DFT results

crystal & case & method & remark & result \\
\hline
Si$_{28}$B$_{24}$N$_{54}$C$_{8}$H$_{10}$ model of amorphous SiBCN with 8 at.% hydrogen & reaction B-N + H2 → B-H + H-N of one molecule with one B-N bond, at one 1.44 Å bond picked for a low product, with the attacked B bonded to 2 N and 1 C, and the leaving N to 1 H and 2 B at angles of 104° and 114° to the bond & r²SCAN+rVV10 & the glass is a bond-switching model; this glass's gap and easiest reactions may be those of defects; a higher saddle may lie on the way & zero-point correction to the transition-state energy (relative to the free gas and the empty glass) 0.18 eV \\
Si$_{27}$C$_{18}$O$_{45}$H$_{54}$ model of organosilicate glass (SiCOH) with a methyl-to-silicon ratio of 2:3 & reaction Si-O + HF → Si-F + H-O of one molecule with one Si-O bond, site selected as typical, Si–O distance 1.63 Å, first shell of 3 O and 1 C for the attacked Si and 2 Si for the leaving O, Si–O–Si = 148° & r²SCAN+rVV10 & the glass is a bond-switching model; the highest of 2 saddles & zero-point correction to the transition-state energy (relative to the free gas and the empty glass) 0.03 eV \\
a-SiC:H (42 at.% H, Si$_{40}$C$_{44}$H$_{60}$) & reaction Si-CH3 + H2 → Si-H + CH4 of one molecule with one Si-CH3 bond, at a representative 1.88 Å Si–C bond, with the attacked Si coordinated by 4 C, and the leaving C by 3 H and 1 Si at 109°, 112° and 113° to that bond & r²SCAN+rVV10 & the glass is a bond-switching model; other bonds change too & zero-point correction to the transition-state energy (relative to the free gas and the empty glass) 0.13 eV \\
Si(111) terminated with one H per outermost Si atom & etch step (*Si)GeBr3 + Br(g) → *Si• + GeBr4(g) (Br• breaking the last Ge-Si back bond, from the Ge side), surface unit cell of 1.15 nm² & r²SCAN+rVV10 & the saddle covers only a later part of the step; without the halogen atom's spin-orbit coupling & zero-point correction to the transition-state energy (relative to the separated reactants) -0.02 eV \\
SiO$_{2}$(101) surface (α-cristobalite) bearing 4.9 OH/nm² as single silanols & reaction O-HfCl3* + OH → O-HfCl2(OH)* + Cl (ligand's substitution by a radical; following O-H* + HfCl4 → O-HfCl3* + HCl; the grafted Hf is bonded to one O and one OH of the surface), surface cell area 1.63 nm² & r²SCAN+rVV10 & the saddle may be that of another motion & zero-point correction to the transition-state energy (relative to the separated reactants) 0.10 eV \\
otherwise H-covered GaN(0001) & reaction SiH2(g) + NH2* → NH(SiH3)* (insertion in a surface bond) at a surface Ga atom, H on three top atoms in four, a neighbouring Ga bears H, 1.05 nm² cell & r²SCAN+rVV10 & a structure isn't fully relaxed; the surface rearranged as it relaxed & zero-point correction to the transition-state energy (relative to the separated reactants) -0.04 eV; zero-point correction to the adsorption energy before reaction 0.20 eV; zero-point correction to the reaction energy (from the separated reactants to the product) 0.07 eV \\